With r²SCAN, we obtain for interstitial Ni in BaCu10P4 in C2/m a change in the cell's net magnetic moment due to a single nickel interstitial of 0.00 Bohr magnetons.